Simulation summary

We ran DFT-r2SCAN on Pd on the Al site (Pd_Al) in NbAl3 [I4/mmm] (lowest-energy inequivalent site) (remark: not checked against measurements) and found that its Pd impurity formation energy, referenced to bulk Pd and bulk Al is -0.01 eV.

We ran RPBE on r²SCAN geometries on Ni on Nb's site in NbC [Fm-3m] (remark: not checked against measurements; the ideal crystal is unstable in this method) and found that its Ni impurity formation energy, referenced to bulk Ni and bulk Nb is 3.73 eV.

We ran PBEsol on r²SCAN geometries on an extra Co atom in borophosphosilicate glass at a 3:2:14 ratio of B to P to Si (q = +1, EF = Eg/2 above the VBM, average of the lowest-energy sites of all cells) (remark: not checked against measurements; the glass is a bond-switching model) and found that its solution energy with respect to elemental bulk Co is 2.77 eV and its E_sol vs. isolated Co atom is -3.05 eV.

When Ca on the Al site (Ca_Al) in Ta2AlC [P63/mmc] is calculated with optB86b-vdW on r²SCAN geometries (remark: not checked against measurements), the Ca impurity formation energy, referenced to bulk Ca and bulk Al is 2.48 eV.

We ran DFT-r2SCAN on Al on the Ti site (Al_Ti) in TiSi2 [Cmcm] (remark: not checked against measurements) and found that its Al impurity formation energy, referenced to bulk Al and bulk Ti is 3.84 eV.

We ran optB86b-vdW on r²SCAN geometries on Ga on the Al site (Ga_Al) in TiAlN2 [I41/amd] (atomically ordered alloy) (remark: not checked against measurements) and found that its Ga impurity formation energy, referenced to bulk Ga and bulk Al is 2.80 eV.

We ran DFT-r2SCAN on vanadium on the Ta site in Ta4N5 [I4/m] (rich limits from the elemental reference phases or the onset of spontaneous vacancy formation, neglecting secondary compound phases) (remark: not checked against measurements) and found that its V impurity formation energy in the Ta-rich limit, referenced to bulk V is -0.09 eV and its V impurity formation energy in the N-rich limit, referenced to bulk V is -2.05 eV.

When Ca on Sc's site in Al3Sc [Pm-3m] is calculated with DFT-r2SCAN (remark: not checked against measurements), the Ca impurity formation energy, referenced to bulk Ca and bulk Sc is 1.46 eV.

We ran RPBE on r²SCAN geometries on Hf on the Ti site (Hf_Ti) in TiSi [Pnma] (remark: not checked against measurements) and found that its Hf impurity formation energy, referenced to bulk Hf and bulk Ti is 0.09 eV.

We ran DFT-r2SCAN on Ga on Nb's site in NbN [P-6m2] (remark: not checked against measurements) and found that its Ga impurity formation energy, referenced to bulk Ga and bulk Nb is 4.36 eV.

When one B atom captured by the Ti monovacancy in Ti2AlN [P63/mmc] (B next to 4 Al and 5 Ti, one Al atom moved from its own site to a site of Ti, including the vacancy's formation, B taken from α-rhombohedral B, removed Ti referred to the pure element) is calculated with PBEsol on rescaled r²SCAN geometries (remark: not checked against measurements), the heat of solution without zero-point correction is 4.17 eV.

When Br trapped at a vacancy of Co in CoAl [Pm-3m] (Br next to 8 Al and 6 Co, including the vacancy's formation, Br taken from Br2 gas, removed Co referred to the pure element) is calculated with r²SCAN+rVV10 on rescaled r²SCAN geometries (remark: not checked against measurements; run without spin, though r2SCAN would give the crystal moments), the heat of solution without zero-point correction is 5.96 eV and the solution energy E_sol with r²SCAN ZPE is 5.98 eV.

When Ir on the Ta site (Ir_Ta) in TaN [P-6m2] is calculated with optB86b-vdW on r²SCAN geometries (remark: not checked against measurements; may not be converged with the cell's size), the Ir impurity formation energy, referenced to bulk Ir and bulk Ta is 4.87 eV.

When Bi on the Sc site (Bi_Sc) in ScAl [Pm-3m] is calculated with RPBE on r²SCAN geometries (remark: not checked against measurements; may not be converged with the cell's size), the Bi impurity formation energy, referenced to bulk Bi and bulk Sc is 2.19 eV.

When Mn on the Ni site (Mn_Ni) in Ni2Al3 [P-3m1] is calculated with DFT-r2SCAN (remark: not checked against measurements), the Mn impurity formation energy, referenced to bulk Mn and bulk Ni is 1.73 eV.

When Be_i in amorphous Ta39Al14N47 (starting positions at the largest voids, after relaxation, mean over sites) is calculated with RPBE on r²SCAN geometries (remark: not checked against measurements; a learned potential made the glass), the solution energy with respect to elemental bulk Be is 0.45 eV.

We ran PBEsol on r²SCAN geometries on Hf on the Al site (Hf_Al) in RuAl [Pm-3m] (rich limits from the elemental reference phases or the onset of spontaneous vacancy formation, neglecting secondary compound phases) (remark: not checked against measurements) and found that its Hf impurity formation energy in the Ru-rich limit, referenced to bulk Hf is -1.53 eV and its Hf impurity formation energy in the Al-rich limit, referenced to bulk Hf is -0.27 eV.

We ran PBEsol on r²SCAN geometries on an extra Nb atom in amorphous WSi2 (relaxed from the largest voids, mean over sites) (remark: not checked against measurements; a learned potential made the glass) and found that its solution energy with respect to elemental bulk Nb is -0.94 eV.

We ran DD-PBE0 on r²SCAN geometries on Ta_i in amorphous Si2N2O (charge state 0, ground-state site in each structural model, averaged over models) (remark: not checked against measurements; a learned potential made the glass; the guest binds to a flaw of the glass in some cells) and found that its E_sol vs. isolated Ta atom is -5.52 eV.

We ran DFT-r2SCAN on B trapped at a vacancy in V [Im-3m] (B next to 14 V, including the vacancy's formation, B taken from α-rhombohedral B) (remark: not checked against measurements; run without spin, though r2SCAN would give the crystal moments) and found that its heat of solution without zero-point correction is 0.32 eV.

When K on the Zr site (K_Zr) in ZrB2 [P6/mmm] (rich limits from the elemental reference phases or the onset of spontaneous vacancy formation, neglecting secondary compound phases) is calculated with RPBE on r²SCAN geometries (remark: not checked against measurements; may not be converged with the cell's size), the K impurity formation energy in the Zr-rich limit, referenced to bulk K is 7.44 eV and the K impurity formation energy in the B-rich limit, referenced to bulk K is 4.45 eV.

We ran r²SCAN on r²SCAN+rVV10 geometries on one N2 molecule in a-Na2Si2O5 (at the minimum-energy site of one simulation cell, centre 2.31 Å from the closest atom of the guest-free glass, closest contact N···Na = 2.61 Å) (remark: not checked against measurements; a learned potential made the glass; bonds of the glass change) and found that its insertion energy (from the gas phase, negative when bound) is 0.21 eV.

We ran r²SCAN+rVV10 on r²SCAN geometries on Co_i in amorphous Al2SiO5 (q = +3, EF = Eg/2 above the VBM, average of the lowest-energy sites of all cells) (remark: not checked against measurements; a learned potential made the glass; charge or spin leaves the guest in some cells) and found that its solution energy with respect to elemental bulk Co is 4.18 eV and its E_sol vs. isolated Co atom is -0.71 eV.

When Au on the Si site (Au_Si) in IrSi [Pnma] is calculated with PBEsol on r²SCAN geometries (remark: not checked against measurements), the Au impurity formation energy, referenced to bulk Au and bulk Si is 3.32 eV.